{"compound": "a-InGaZnO4 obtained at a quenching rate of 3 K ps⁻¹", "system": "In atom (neighbours O at 2.16, 2.20, 2.22, 2.23, 2.39 and 2.42 Å; nearest metal Ga at 3.15 Å; 2.05 Å from the defect) at an O vacancy (charge +1; the missing O was bonded to 1 In, 1 Ga and 1 Zn; nearest metals Ga at 1.9 Å, In at 2.1 Å, Zn at 2.2 Å, Ga at 3.6 Å and Ga at 3.7 Å)", "method": "HSE06 on r²SCAN geometries", "remark": "not checked against measurements; a learned potential made the glass; this method's Ga and In couplings were 30 to 70% too small in two measured radicals; the isotropic part lacks core polarization; this form is never the stable one in HSE06", "isotropic ¹¹⁵In hyperfine coupling [MHz]": 282, "principal ¹¹⁵In hyperfine value (smallest in size) [MHz]": 270, "principal ¹¹⁵In hyperfine value (middle in size) [MHz]": 270, "principal ¹¹⁵In hyperfine value (largest in size) [MHz]": 305}